| Formula | Symmetry | experiment | Method | Remark | Result |
|---|---|---|---|---|---|
| NdLaSe3 | Pnma | - | HSE06 | 4f levels left out | calculated smallest direct gap 1.20 eV |
| InBiO4 | P2/c | - | HSE06+D3 | - | calculated smallest direct gap 1.44 eV; calculated E_gap with SO coupling 1.48 eV; density 8.49 g/cm^3; decomposition energy (negative if stable) 41 meV/atom |
| InAuZr | F-43m | - | HSE06 | - | calculated smallest direct gap 0.89 eV; calculated E_gap with SO coupling 0.59 eV |
| Sn3BiLiTe5 | R3m | - | HSE06 | - | calculated smallest direct gap 0.45 eV; calculated E_gap with SO coupling 0.00 eV |
| SnSrTeO6 | P312 | - | HSE06 | - | calculated smallest direct gap 4.82 eV; calculated E_gap with SO coupling 4.69 eV; density 5.44 g/cm^3; decomposition energy (negative if stable) -35 meV/atom |
| Ga4CdP4S | R3m | - | HSE06 | - | calculated smallest direct gap 2.41 eV; calculated E_gap with SO coupling 2.32 eV |
| VIrSb4C6O6F26 | P1 | - | HSE06 | - | calculated smallest direct gap 3.37 eV |
| AgCu2PS4 | Pmn21 | - | HSE06+D3 | - | calculated smallest direct gap 2.83 eV; calculated E_gap with SO coupling 2.64 eV; density 4.56 g/cm^3; decomposition energy (negative if stable) -5 meV/atom |
| ZnNiGeO4 | Pnma | - | r²SCAN+U | - | calculated smallest direct gap 2.50 eV; calculated E_gap with SO coupling 2.49 eV |
| PbCaTe2 | I4_1/amd | - | HSE06 | - | calculated smallest direct gap 1.93 eV; calculated E_gap with SO coupling 1.14 eV |
| ZnBiO3 | R3 | - | HSE06 | - | calculated smallest direct gap 2.28 eV |
| BiAsTe3 | P21/m | - | HSE06 | - | calculated smallest direct gap 1.13 eV; calculated E_gap with SO coupling 0.39 eV |
| Li3MgMnN3 | R-3 | - | HSE06 | - | calculated smallest direct gap 3.00 eV |
| Zn3HgO4 | Pmn2_1 | - | HSE06 | - | calculated smallest direct gap 1.23 eV |
| CdSe | P63mc | CdSe (hexagonal, P63mc): band gap = 1.8 eV | HSE06 | - | calculated smallest direct gap 1.53 eV |
| InMgCuTe3 | C222_1 | - | HSE06 | - | calculated smallest direct gap 1.49 eV; calculated E_gap with SO coupling 1.25 eV |
| CdGeO3 | C2/c | - | HSE06 | - | calculated smallest direct gap 3.43 eV |
| SnLa2O5 | Pnma | - | HSE06 | - | calculated smallest direct gap 4.63 eV; calculated E_gap with SO coupling 4.56 eV |
| SnTiO4 | P-42_1m | - | HSE06 | - | calculated smallest direct gap 3.49 eV |
| AlCsS3 | P2_1/c | - | HSE06 | - | calculated smallest direct gap 3.81 eV |
| GeSiSe3 | P2_1/c | - | HSE06+D3 | - | calculated smallest direct gap 1.74 eV; calculated E_gap with SO coupling 1.50 eV; density 4.64 g/cm^3; decomposition energy (negative if stable) 122 meV/atom |
| Sc3AlO6 | R3 | - | HSE06 | - | calculated smallest direct gap 6.37 eV |
| ErInB2O6 | R-3 | - | HSE06 | 4f levels left out | calculated smallest direct gap 6.22 eV; calculated E_gap with SO coupling 5.77 eV |
| Zn2SnSe4 | I-42m | - | HSE06 | - | calculated smallest direct gap 1.99 eV; calculated E_gap with SO coupling 1.87 eV |